DFT results

When sphalerite (zinc(II) sulfide) is calculated with LDA (VWN), the calculated VBM–CBM gap is 1.98 eV. Experiment gives it a band gap of 3.8 eV (zincblende, direct).

When rock salt lead(II) selenide (space group Fm-3m) (ε_[001] = +4.5%, uniaxial) is calculated with WC, the calculated VBM–CBM gap is 0.37 eV. When unstrained PbSe (Fm-3m) is measured, the band gap is 0.27 eV (approximate).

When orthorhombic calcium chloride (space group Pnnm) is calculated with GW (G0W0@PBE), the calculated VBM–CBM gap is 8.64 eV. When it is measured, the band gap is 10.5 eV (single crystal, XPS and quantum yield).

When perovskite cesium calcium fluoride is calculated with DFT-HSE06, the calculated VBM–CBM gap is 9.10 eV.

When InBPSb (space group R3m) (biaxially strained by +3% in the (0001) plane, cell otherwise fixed) is calculated with HSE06@PBE, the calculated VBM–CBM gap is 0.99 eV.

We ran revPBE+D3 on aluminum antimonide (space group F-43m) (ε_[110] = +3%, uniaxial) and found that its calculated VBM–CBM gap is 1.07 eV. Experiment gives unstrained AlSb (F-43m) a band gap of 1.6 eV (300 K).

We ran DFT (LDA) on vanadium diantimonide (space group I4/mcm) and found that its calculated VBM–CBM gap is 0.00 eV.

We ran AM05 on ScCd (space group Pm-3m) (at the lattice parameters of AgCd) and found that its calculated VBM–CBM gap is 0.00 eV.